LAK on r²SCAN geometries gives ZnTe (F-43m) with In replacing 3.12% of the Zn atoms (5.6×10²⁰ cm⁻³) (neutral dopants in a periodic supercell, lattice constants fixed at the undoped r2SCAN+rVV10 values, without SOC) (remark: not checked against measurements) a mean energy of the minority-spin In s level in the conduction band (above the valence band edge) of 2.41 eV, a bottom of the minority-spin In s level in the conduction band (above the valence band edge) of 2.19 eV, a top of the minority-spin In s level in the conduction band (above the valence band edge) of 2.53 eV, a filling of the minority-spin In s level in the conduction band of 0.0 % and a share on In of the minority-spin In s level in the conduction band of 34 %.